First-principles data

1. gas-phase reaction Rh(C5Me5)(cod) + H2 → RhH(cod) + C5Me5H, cod: 1,5-cyclooctadiene: ωB97M-V//PBE0-D3(BJ) (remark: not checked against measurements; the saddle lies below the separated products; oxidative addition wasn't searched) activation enthalpy at 298 K (one step, from separated reactants) 184.2 kJ/mol, Gibbs energy of activation at 298 K and 1 bar (one step, from separated reactants) 220 kJ/mol, Gibbs energy of activation at 500 K and 1 bar (one step, from separated reactants) 246 kJ/mol, Gibbs energy of activation at 700 K and 1 bar (one step, from separated reactants) 273 kJ/mol